Simulation summary

According to r2SCAN meta-GGA, the MgHf5N6(010) surface (C2/m, no. 12) (4.7 Å thick film) has a surface energy of 3.57 J/m2. At the DFT (PBEsol) level, the Pb6STe5(10-10) surface (P-3m1, no. 164) (3.9 Å thick film) shows a surface energy of 0.47 J/m2. At the EAM (force field) level, the Ti6CoCu5(001) surface (C2/m, no. 12) (18.9 Å thick film) shows a surface energy of 1.57 J/m2. At the HSE03 level, the Rb2Pd3S4(010) surface (Fddd, no. 70) (8.0 Å thick film) (remark: doubtful: it includes the strain energy of another functional's geometry) shows a surface energy of 0.90 J/m2. At the r2SCAN meta-GGA level, the SrCaZn2Si2(11-20) surface (P-3m1, no. 164) (4.2 Å thick film) shows a surface energy of 1.04 J/m2. At the MACE-MPA-0 (machine-learned potential) level, the Co4PdAl5(101) surface (P4/mmm, no. 123) (11.0 Å thick film) shows a surface energy of 2.40 J/m2. According to HSE06 hybrid DFT, the (001) surface of pyrite-type GeN2 (Pa-3) (7.0 Å film) has a surface energy of 1.85 J/m2. According to DFT (PBEsol), the SrAgCrTe3(010) surface (P21/m, no. 11) (6.3 Å thick film) has a surface energy of 0.66 J/m2.